InSe, two-dimensional (2D) nanosheet by PBE+D3(BJ) → heat of formation -0.41 eV atom⁻¹
Sn4TeSSe2 (#123), 2 + 2 superlattice by DFT-r2SCAN (remark: doubtful: it includes the strain energy of another functional's geometry) → heat of formation -0.35 eV atom⁻¹
GeBiSbS<sub>4</sub>, two-dimensional (2D) nanosheet by DFT (LDA) (remark: doubtful: it includes the strain energy of another functional's geometry) → heat of formation -0.30 eV atom⁻¹
Cd<sub>2</sub>ZnHgS<sub>2</sub>Se<sub>2</sub> (No. 160), 1 + 1 superlattice by r2SCAN+D4 → heat of formation -0.66 eV atom⁻¹
ZnO (No. 129) by PBE+D3(BJ) → heat of formation -1.02 eV atom⁻¹ [measured: ZnO (zincite, P63mc): formation enthalpy = -348.3 kJ/mol (298 K)]
Ni<sub>2</sub>SnBi (No. 164), 4 + 4 superlattice by LAK (remark: doubtful: it includes the strain energy of another functional's geometry) → heat of formation 0.12 eV atom⁻¹
antifluorite Rb<sub>2</sub>Se by DFT-r2SCAN → heat of formation -1.27 eV atom⁻¹
ZrS<sub>2</sub>, two-dimensional (2D) nanosheet by rSCAN (remark: doubtful: it includes the strain energy of another functional's geometry) → heat of formation -1.79 eV atom⁻¹